First-principles data

| Formula | Space group | Method | Result |
|---|---|---|---|
| Sm(NH$_2$SO$_3$)$_3$·2H$_2$O | P$\bar{1}$ | r2SCAN+rVV10 | atomic volume 9.8 A^3/atom |
| Ti4Co7Ge6 | Im-3m | DFT-r2SCAN | Θ$_{CW}$ -365 K |
| ordered Hf$_{0.5}$Ti$_{0.5}$Se$_2$ | C2/m | DFT-HSE06 | computed E$_{gap}$ 0.46 eV |
| Na$_2$SrMnBr$_8$ (sodium strontium manganese bromide) | P2/m | r2SCAN+U+rVV10 | enthalpy of formation -1.41 eV atom⁻¹ |
| Sb$_4$As$_2$Se$_3$ | C2/m | DFT-HSE06 | computed minimum vertical gap between the valence and conduction bands 0.10 eV; computed band gap with SOC 0.00 eV |
| BaZn$_2$(AsO$_4$)$_2$ | R$\bar{3}$ | DFT-r2SCAN | avg. Bader vol. (Ba) 24.9 Å3; avg. Bader vol. (Zn) 8.4 Å3; avg. Bader vol. (As) 7.7 Å3; avg. Bader vol. (O) 14.2 Å3 |
| AgF (silver fluoride) | P6$_3$/mcm | DFT-r2SCAN | shortest Ag–F bond length 2.27 Å |
| TiMnCoSi (titanium manganese cobalt silicide) | F$\bar{4}$3m | DFT-r2SCAN | B/G 1.55; longitudinal wave velocity 8.03 km s⁻¹; transverse speed of sound 4.73 km s⁻¹; average elastic wave velocity v$_m$ 5.24 km s⁻¹; Debye characteristic temperature 693 K; κ$_{ph}$,min 1.9 W/m-K |
| SrLaZnRuO$_6$ | Pc | DFT-r2SCAN | energy above hull (E$_{hull}$) 0.0 meV/atom; energy of cohesion 5.44 eV atom⁻¹; mass density 6.56 g/cc |
| Ti$_3$O$_3$N$_2$ | Cm | r2SCAN shifted to the HSE06 gap | n$_∞$ 2.64; high-frequency dielectric constant ε$_∞$ 6.98; 589 nm refractive index 2.84; long-wavelength birefringence 0.307; birefringence at 589 nm 0.442; Abbe number (ν$_d$) 9.5 |
| Ba$_2$Sn$_2$Ge (barium tin germanide) | C2/m | DFT-r2SCAN | bulk elastic modulus 30 GPa |
| C6H10ClN3 | C2/c | r2SCAN+rVV10 shifted to the HSE06 gap | photon energy at which the direct absorption coefficient reaches 1 μm⁻¹ 4.16 eV; computed absorption threshold measured from the band-gap energy 0.08 eV; photon energy at which the direct absorption coefficient reaches 10 μm⁻¹ 4.22 eV; absorption coefficient at 589 nm from direct transitions 0.00 per μm; ideal solar cell efficiency for a 0.5 μm thick absorber with direct absorption only 0.0 % |
| Ge | Pbcm | DFT-r2SCAN | Ge 4s PDOS per atom integrated over occupied states 1.3; occupied Ge 4s band centre relative to the VBM -8.77 eV; Ge 4p PDOS per atom integrated over occupied states 2.7; occupied Ge 4p band centre relative to the VBM -3.28 eV |
| Sr2Au4InSn3 | P-4m2 | DFT-r2SCAN | atomic volume 25.0 A^3/atom |
| LaCuSnSe$_3$ (lanthanum copper tin selenide) | Pnma | DFT-r2SCAN | La 5d PDOS per atom integrated over occupied states 1.8; La 4f PDOS per atom integrated over occupied states 0.2; occupied La 4f band centre relative to the VBM -1.59 eV; Cu 3d PDOS per atom integrated over occupied states 9.8; occupied Cu 3d band centre relative to the VBM -1.82 eV; Sn 5s PDOS per atom integrated over occupied states 1.9 |
| Cs$_2$Pu$_2$HfSe$_6$ (cesium plutonium hafnium selenide) | C2/m | DFT-HSE06 | computed E$_{gap}$ 1.60 eV |
| Tl$_2$CdBr$_3$F | Immm | r2SCAN+rVV10 | electric field gradient V$_{zz}$ at Tl -3.12 ×10²¹ V/m²; EFG asymmetry (Tl) 0.08; electric field gradient V$_{zz}$ at Cd -8.93 ×10²¹ V/m²; EFG asymmetry (Cd) 0.09; electric field gradient V$_{zz}$ at F 11.1 ×10²¹ V/m²; EFG asymmetry (F) 0.04 |
| KPuGeO5 | C2/c | r2SCAN+U | K 3p PDOS per atom integrated over occupied states 6.0; occupied K 3p band centre relative to the VBM -11.18 eV; Pu 6d PDOS per atom integrated over occupied states 1.5; occupied Pu 6d band centre relative to the VBM -3.30 eV; Pu 5f PDOS per atom integrated over occupied states 4.6; occupied Pu 5f band centre relative to the VBM -1.86 eV |
| Am$_2$Ta$_2$O$_7$ (americium tantalum oxide) | Fd$\bar{3}$m | DFT-r2SCAN | unsigned on-site spin magnetic moment (Am, w/ SOC) 5.62 Bohr magnetons; net spin magnetic moment including spin–orbit interaction 13.60 μB per formula unit |
| Tl2PbHgCl4 | C2/m | r2SCAN+rVV10 | computed E$_g$^dir (with SOC) 2.40 eV |
| Ag-Zn-Ga compound Ag$_2$Zn$_2$Ga$_7$ | C2/c | DFT-r2SCAN | NN Ga–Ga separation 2.54 Å; shortest Zn–Ga bond length 2.60 Å; shortest Ag–Zn bond length 2.63 Å |
| RhAg2NaCl8 | P-1 | r2SCAN+rVV10 | atomic volume 22.9 A^3/atom |
| NiInSn3 | C2/m | DFT-r2SCAN | enthalpy of formation 0.02 eV atom⁻¹ |
| Ba$_3$Ga$_2$N$_4$ (barium gallium nitride) | Pnna | DFT-r2SCAN | stiffness coefficient c$_{44}$ 25.3 GPa; stiffness coefficient c$_{55}$ 29.5 GPa; stiffness coefficient c$_{66}$ 22.9 GPa |